Simulation summary

We ran DD-r2SCAN on substitutional Ir on the Si site (Ir(Si)) in beta-Si3N4 (spin magnetic moments of 1 and 2 μB in charge states 0 and -1, respectively) (remark: the spin is unsure; such values missed their lab check) and found that its vertical emission energy for radiative electron capture at charge state 0 is 3.01 eV, its vertical photoionization energy for electron emission from charge state -1 is 4.54 eV, its classical (Franck-Condon) emission energy for radiative hole capture at charge -1 is 2.41 eV and its E_abs for hole photoemission to the valence band from q = 0 (vertical) is 3.95 eV.
When an O atom (bonded to 4 In; 3.83 Å from the defect) at an O vacancy (charge 0; the missing O was bonded to 3 In and 1 Zn; nearest metals Zn at 1.9 Å, In at 2.1 Å, In at 2.2 Å, In at 2.7 Å and Zn at 3.3 Å) in non-crystalline In-Zn oxide of metal composition In:Zn = 1:1 is calculated with r²SCAN (remark: not checked against measurements; a learned potential made the glass; the structure isn't a minimum in HSE06; it may ionize in a larger cell; with the core hole its sign may differ), the initial-state O 1s binding energy relative to the average for oxygen in the defect-free film is -0.11 eV and the defect-induced initial-state shift in the O 1s binding energy of the same atom is 0.05 eV.